Calculated properties

With AM05, we obtain for SrRuSi3 (I4mm) a volume of 17.7 Å^3/atom. With PET-OMAD-S (machine-learned potential), we obtain for SrNbNO2 (P4mm, #99) (under +1.5% shear between [100] and [001]) a strain energy of 0.742 meV/atom and a stress in shear of 1.070 GPa. With LAK, we obtain for VNbMoP3 (R3, #146) an electronic DOS in a window of about ±0.4 eV centered on the Fermi energy of 0.458 states/eV per atom. With revPBE0, we obtain for LiZrRhGe (F-43m, #216) a calculated E_gap of 2.75 eV. With DFT-r2SCAN, we obtain for Cs3SO4Br (P-43m) a CBM effective mass of 0.49 m₀. Calculations on Sn5SiC2 (R3m) with SG4 yield an electronic DOS in a window of about ±0.2 eV centered on the Fermi energy of 0.244 states/eV per atom. With optB88-vdW, we obtain for trigonal selenium (P3121, #152) (+0.75% [1-100] uniaxial strain) (remark: doubtful: it relaxed to a cell whose proportions differ from the given one's by over 8%) a strain energy of 0.071 meV/atom and a uniaxial normal stress (compression negative) of 0.120 GPa. Calculations on ordered Hf3Sc0.5In0.5N (Amm2, #38) with DFT-r2SCAN yield an electronic DOS in a window of about ±0.4 eV centered on the Fermi energy of 0.564 states/eV per atom, a highest Γ-point phonon frequency of the simulation cell of 571.8 cm^-1 and an E_mix (ref. Hf3InN and Hf3ScN, both Cmcm) of 24.82 meV/atom. Calculations on CoRh2Ni3Zn6 (Immm, #71) with DFT (LDA) (remark: doubtful: it includes the strain energy of another functional's geometry) yield a formation energy from the elements of -0.29 eV atom⁻¹. Calculations on ordered BaI1.5Br0.5 (P-4m2, #115) with PET-OMat-S+D3(BJ) (machine-learned potential) yield a B_0 of 22 GPa. Calculations on VCrIr3Co3 (P-6m2) with optB88-vdW (remark: doubtful: it includes the strain energy of another functional's geometry) yield a formation energy from the elements of -0.23 eV atom⁻¹. Calculations on Cs3La3S3Te2Se (Cm, #8) with DFT-r2SCAN yield a crystallographic density D_x of 4.671 g/cm3, a mean nearest-neighbor separation of 3.154 Å, a unit cell dimension a of 7.784 Å, a length of lattice vector b of 13.48 Å, a c of 8.833 Å and a cell angle beta (conventional cell) of 107.1 degrees. Calculations on AlBiO3 (C2/m, #12) (+1% isotropic strain within the (001) plane) with r²SCAN+D4 yield a volume of 12.1 Å^3/atom. Calculations on CuGa3As2Te2 (P-4m2, #115) (+0.5% isotropic strain within the (110) plane) with PET-OMat-S+D3(BJ) (machine-learned potential) yield a strain energy of 0.305 meV/atom and an average in-plane stress (tensile positive) of 0.408 GPa. Calculations on Ca3S2Te (P-3m1, #164) (-0.75% isotropic strain within the (0001) plane) with DFT-r2SCAN yield a volume of 25.8 Å^3/atom. With DFT-HSE06, we obtain for SrCu2Al (R-3m, #166) a calculated E_gap of 0.00 eV. With vdW-DF-cx, we obtain for RbCuS (P63/mmc, #194) (remark: without LO-TO splitting) a maximum zone-center phonon frequency (no LO-TO splitting) of 263 cm^-1. Calculations on GaMoO4F (P4/nmm, #129) (at a pressure of 8 GPa) with evGW@r²SCAN yield a calculated E_gap of 6.43 eV. Calculations on PO2 (Im-3, #204) with r²SCAN+D3(BJ) (remark: doubtful; without LO-TO splitting) yield a maximum zone-center phonon frequency (no LO-TO splitting) of 1461 cm^-1. With DFT-HSE06, we obtain for Pd2P4S11O (P2, #3) a volume of 22.2 Å^3/atom. With r²SCAN+rVV10, we obtain for AlSiTe (R-3m, #166) (under +1.5% shear between [1-100] and [0001]) a mean nearest-neighbor separation of 2.497 Å, a shortest Te–neighbor distance in the first coordination shell of 2.644 Å and a largest Te–ligand distance in the first coordination shell of 2.646 Å. Calculations on Ag2SiSe3 (P21/c, #14) (uniaxial ε_[010] = -3.6%, ε_⊥ = 0) with DFT-HSE06 yield a calculated minimum direct band gap of 1.943 eV, a strain energy of 5.772 meV/atom and a uniaxial normal stress (compression negative) of -2.193 GPa. Calculations on MoAlB4 (P6/mmm, #191) with DFT-HSE06 yield a B_0 of 248 GPa. Calculations on AgCdIrH6 (F-43m, #216) with vdW-DF2 yield a CBM effective mass of 1.36 m₀. Calculations on CdHgZnSe3 (Pmm2, #25) with DFT-r2SCAN yield a CBM effective mass of 0.06 m₀. Calculations on SrMg2H6 (P-31m, #162) (-1.5% isotropic strain within the (11-20) plane) with DFT-HSE06 yield a unit cell dimension a of 5.095 Å, a c of 5.052 Å, a crystallographic density D_x of 2.054 g/cm3, a mean nearest-neighbor separation of 1.985 Å, a shortest Sr–neighbor distance in the first coordination shell of 2.402 Å and a largest Sr–ligand distance in the first coordination shell of 2.411 Å. With DFT-PBEsol, we obtain for Ag2CdGeS3Se (Cm, #8) a B_0 of 62 GPa. Calculations on Ti3NbSi8 (Cm, #8) with LAK yield an electronic DOS in a window of about ±0.4 eV centered on the Fermi energy of 0.312 states/eV per atom. Calculations on YCuGe (P63mc) with DFT-HSE06 yield a lowest optical phonon frequency at Γ (imaginary shown as negative) of 77.04 cm^-1. Calculations on PbSi3C3Sn (Pm, #6) (fixed GeSi3C3Sn cell) with PET-OMAD-S (machine-learned potential) (remark: without LO-TO splitting) yield a maximum zone-center phonon frequency (no LO-TO splitting) of 862 cm^-1. With SCAN, we obtain for SrAgSn (Imm2, #44) an electronic DOS in a window of about ±0.2 eV centered on the Fermi energy of 0.329 states/eV per atom. With DFT-r2SCAN, we obtain for BaIrNiZn (R3m, #160) a formation energy from the elements of -0.24 eV atom⁻¹.